Computed values

Formula, Case, Method, Remark, Result
pristine TiN(100), "reaction Ru(tmm)(CO)3 → Ru(tmm)(CO)2* + CO* (Ru(tmm)(CO)3 = tricarbonyl(trimethylenemethane)ruthenium) at a full inhibitor layer of pinacolborane (bound by HBpin → HBpin*; 2.2 per nm²), supercell area of 1.78 nm²", optB88-vdW//r2SCAN+rVV10, "not checked against measurements; from a constrained structure, not a true saddle", "transition-state energy (relative to the separated reactants) 0.74 eV; activation barrier (from the adsorbed state) 1.25 eV; shift of the transition-state energy by the inhibitor (inhibited less uninhibited surface, each at its best site) 1.31 eV"
a-HfO₂ with a surface OH coverage of 6.7 per nm², "tetrakis(dimethylamido)hafnium adsorbed on a full inhibitor layer of butyl(dimethylamino)dimethylsilane (bound by SiMe2(nBu)(NMe2) + H* → SiC6H15* + C2H7N; 2.5 per nm²), less one molecule per cell,, surface cell area 1.19 nm², p = 10 Pa", transition-state theory on ωB97M-V//r2SCAN+rVV10, not checked against measurements; one patch of a glass that a learned potential made; with estimated vibrations, "log10 of the equilibrium fractional coverage by the intact molecule, ignoring reactions (250 °C) -12.1"
pristine W(110), "reaction C11H26NSi* → C8H17* + C3H9NSi* at a full inhibitor layer of (dimethylamino)dimethyl(octyl)silane (bound by SiMe2(nOct)(NMe2) → SiC11H26N* + CH3*; 1.3 per nm²), supercell area of 1.48 nm²", rev-vdW-DF2//r2SCAN+rVV10, r2SCAN+rVV10 missed its lab check on layers' densities and losses; an unconfirmed saddle; the saddle may be that of another motion, activation barrier 0.59 eV
a-SiO₂ with a surface OH coverage of 4.1 per nm², "reaction O-H* + Hf(OtBu)4 → O-Hf(OtBu)3* + tBuOH (Hf(OtBu)4 = tetrakis(tert-butoxo)hafnium) at a full inhibitor layer of (dimethylamino)trimethylsilane (bound by SiMe3(NMe2) + H* → SiC3H9* + C2H7N; 2.8 per nm²), less one molecule per cell,, surface cell area 1.45 nm², p = 10 Pa", transition-state theory on ωB97M-V//r2SCAN+rVV10, not checked against measurements; one patch of a glass that a learned potential made; the slab has a lower form; with estimated vibrations, log10 of the rate constant of desorption of the gaseous product in s⁻¹ (250 °C) 12.2